Simulation summary

1. CuAuBe4 in F-43m: r2SCAN meta-GGA magnetic moment 0.0 μB/atom